DFT results

Within DFT (PBE), BrIKRb (No. 59) is found to have a net spin moment of 0.00 Bohr magnetons per atom.
Within r2SCAN+U, Cl$_{6}$CrTlV (No. 12) is found to have a net spin moment of 0.00 Bohr magnetons per atom.